{"compound": "Ba3NaMg4", "space_group": "P4/mmm, #123", "method": "PET-MAD-S 1.6 (machine-learned potential)", "mean atomic volume [Å3/atom]": 39}
{"compound": "TaMo2C2", "space_group": "R-3m, #166", "method": "r2SCAN", "mean atomic volume [Å3/atom]": 12}